Si2H6 adsorbed on Si-terminated tetragonal MoSi2(112) precovered with 3.6 (Cp) per nm², 1.65 nm² cell / rev-vdW-DF2 (remark: the search may have missed a lower arrangement of the layer) / longest Si-H bond length in the adsorbate: 1.50 Å / length of the Si–Si bond in the adsorbed state: 2.35 Å